Computed values

TiCo<sub>2</sub>CuAlGa (No. 25), 1/1 SL / r2SCAN / mean distance from Ga to its 14 nearest neighbours 2.693 Å